First-principles data

Ni3Sn (I4/mmm) by rVV10 => density of states within about 0.2 eV of the Fermi level 0.624 states/eV per atom, mean Fermi velocity 4.070 10⁵ m/s
Sr2Ni6Sn (C2/m), +0.5% uniaxial strain along [100] by r2SCAN meta-GGA => density of states within about 0.2 eV of the Fermi level 0.858 states/eV per atom, energy relative to the unstrained cell 0.103 meV/atom, uniaxial stress, positive in tension 0.191 GPa
BaPbAsCl (Pmm2) by DFT-LDA => density of states within about 0.2 eV of the Fermi level 0.325 states/eV per atom
TiSnTeS3, atomically thin sheet by HSE06 hybrid DFT => density of states within about 0.2 eV of the Fermi level 0.133 states/eV per atom
Sc2ZrNiCu2Al3 (Amm2), +2.25% biaxial strain in the (100) plane by TASK => density of states within about 0.2 eV of the Fermi level 0.387 states/eV per atom
Fe6BSi2 (P-62m), +3% biaxial strain in the (0001) plane by r2SCAN meta-GGA => density of states within about 0.2 eV of the Fermi level 0.435 states/eV per atom, spin polarisation near the Fermi level -52.62 %, largest spin moment on one atom 2.498 μB, energy relative to the unstrained cell 18.62 meV/atom, mean in-plane stress, positive in tension 8.759 GPa
Nb (Fd-3m) by TM => density of states within about 0.2 eV of the Fermi level 1.015 states/eV per atom, energy relative to the bcc structure 164.2 meV/atom
PtCu3Al6 (P3m1) by WC => density of states within about 0.2 eV of the Fermi level 0.285 states/eV per atom
Sr2LaSnO (P4/mmm) by r2SCAN-L => density of states within about 0.2 eV of the Fermi level 0.487 states/eV per atom
BaCe4Y4 (I4/mmm) by DFT-LDA => density of states within about 0.2 eV of the Fermi level 2.622 states/eV per atom
Co2HfSi2 (I4/mmm), +1% uniaxial strain along [110] by vdW-DF => density of states within about 0.2 eV of the Fermi level 0.539 states/eV per atom
AgCuIn2Bi4 (P3m1) by MS-B86bl => density of states within about 0.2 eV of the Fermi level 0.511 states/eV per atom
Sc6RuS2 (P-62m) by OFR2 => density of states within about 0.2 eV of the Fermi level 0.911 states/eV per atom
Zn3N2 (Fmmm), -1.2% uniaxial strain along [001] by GGA-PBEsol (remark: doubtful: it relaxed to a cell whose proportions differ from the given one's by over 8%) => density of states within about 0.2 eV of the Fermi level 0.086 states/eV per atom, energy relative to the unstrained cell 1.424 meV/atom, uniaxial stress, positive in tension -3.385 GPa
Ca2In (Cmcm), at 1.5 GPa by TASK (remark: doubtful) => density of states within about 0.2 eV of the Fermi level 0.540 states/eV per atom
Mn4Co5 (I4/mmm) by optB88-vdW => density of states within about 0.2 eV of the Fermi level 1.007 states/eV per atom, spin polarisation near the Fermi level 18.34 %, largest spin moment on one atom 2.980 μB